Computed values

formula  method  remark  result
MoO2Cl2* → MoOCl2* + O* on Mo(321)  rev-vdW-DF2  this method missed its lab check; it probably has a faster way to split  activation barrier from the adsorbed reactant 0.28 eV; energy of the transition state relative to the gas-phase reactant -5.89 eV
surface reaction cyclo[C(C)CCHCHCH](a) → CCHCHCHCC(a) on the Ru(0001) facet  r2SCAN+rVV10//rev-vdW-DF2  the same calculation in rev-vdW-DF2 missed its lab check  activation barrier from the adsorbed reactant 0.86 eV